Simulation summary

| Formula | Space group | Theory | Result |
|---|---|---|---|
| BaThBr6 | Pmma | r²SCAN+rVV10 | hole density of states mass 4.2 m_e; effective density of valence states at 300 K 2.2e+20 per cm³; distance to the next valence band 0.00 eV |
| AlSb2Te2BrCl4 | C2/c | r²SCAN+rVV10 | hole density of states mass 1.4 m_e; effective density of valence states at 300 K 4.1e+19 per cm³; distance to the next valence band 0.42 eV |
| CaN2F2 | C2/m | r²SCAN+rVV10 | hole density of states mass 26 m_e; effective density of valence states at 300 K 3.3e+21 per cm³; distance to the next valence band 0.09 eV |
| Mn3In2F8 | C2/m | r²SCAN+U+rVV10 | hole density of states mass 5.3 m_e; effective density of valence states at 300 K 3.1e+20 per cm³; distance to the next valence band of its spin 0.08 eV |
| CaICl2 | P-1 | r²SCAN+rVV10 | hole density of states mass 5.0 m_e; effective density of valence states at 300 K 2.8e+20 per cm³; distance to the next valence band 0.41 eV |
| Nb(S2)(P2S6) | Cmce | r²SCAN+rVV10 | hole density of states mass 12 m_e; effective density of valence states at 300 K 1e+21 per cm³; distance to the next valence band 0.00 eV |
| Zr2Te4O11Cl2 | P-1 | r²SCAN+rVV10 | hole density of states mass 1.1 m_e; effective density of valence states at 300 K 2.8e+19 per cm³; distance to the next valence band 0.22 eV |
| PdSeS | P2_12_12_1 | r²SCAN+rVV10 | hole density of states mass 1.1 m_e; effective density of valence states at 300 K 2.7e+19 per cm³; distance to the next valence band 1.10 eV |
| Co(SH)S | P21/m | r²SCAN+rVV10 | hole density of states mass 4.3 m_e; effective density of valence states at 300 K 2.3e+20 per cm³; distance to the next valence band 0.02 eV |
| PbN2Cl2 | C2/m | r²SCAN+rVV10 | hole density of states mass 6.5 m_e; effective density of valence states at 300 K 4.2e+20 per cm³; distance to the next valence band 1.08 eV |
| OsHBrCl6 | P1 | r²SCAN+rVV10 | hole density of states mass 6.2 m_e; effective density of valence states at 300 K 3.8e+20 per cm³; distance to the next valence band of its spin 0.32 eV |
| La2OSBr2 | Pmc2_1 | r²SCAN+rVV10 | hole density of states mass 3.8 m_e; effective density of valence states at 300 K 1.9e+20 per cm³; distance to the next valence band 0.05 eV |
| TlBSe4 | C2/c | r²SCAN+rVV10 | hole density of states mass 2.5 m_e; effective density of valence states at 300 K 1e+20 per cm³; distance to the next valence band 0.27 eV |
| lithiophorite (LiMn3Al2O6(OH)6) | - | r²SCAN+U+rVV10 | hole density of states mass 19 m_e; effective density of valence states at 300 K 2.1e+21 per cm³; distance to the next valence band of its spin 1.18 eV |
| C5H3CuN5O2 | C2/c | r²SCAN+rVV10 | hole density of states mass 13 m_e; effective density of valence states at 300 K 1.2e+21 per cm³; distance to the next valence band of its spin 0.00 eV |
| AuAlS2 | C2/c | r²SCAN+rVV10 | hole density of states mass 1.7 m_e; effective density of valence states at 300 K 5.5e+19 per cm³; distance to the next valence band 0.59 eV |
| LaPuNI2Br | C2/m | r²SCAN+rVV10 | hole density of states mass 14 m_e; effective density of valence states at 300 K 1.3e+21 per cm³; distance to the next valence band of its spin 0.00 eV |
| BiRuO5 | P1 | r²SCAN+rVV10 | hole density of states mass 7.2 m_e; effective density of valence states at 300 K 4.8e+20 per cm³; distance to the next valence band of its spin 0.01 eV |
| HgZnS2 | Pnma | r²SCAN+rVV10 | hole density of states mass 1.1 m_e; effective density of valence states at 300 K 2.7e+19 per cm³; distance to the next valence band 0.00 eV |
| PtCr2O8 | C2/m | r²SCAN+rVV10 | hole density of states mass 6.2 m_e; effective density of valence states at 300 K 3.9e+20 per cm³; distance to the next valence band 0.62 eV |
| C2H6CsF2Ga | C2/c | r²SCAN+rVV10 | hole density of states mass 8.7 m_e; effective density of valence states at 300 K 6.4e+20 per cm³; distance to the next valence band 0.00 eV |
| Pr4O3I4 | Pmm2 | r²SCAN+rVV10 | hole density of states mass 8.6 m_e; effective density of valence states at 300 K 6.3e+20 per cm³; distance to the next valence band 2.67 eV |
| PbSiSe3 | C2/m | r²SCAN+rVV10 | hole density of states mass 3.0 m_e; effective density of valence states at 300 K 1.3e+20 per cm³; distance to the next valence band 0.01 eV |
| LaNCl3 | P-1 | r²SCAN+rVV10 | hole density of states mass 14 m_e; effective density of valence states at 300 K 1.4e+21 per cm³; distance to the next valence band 0.00 eV |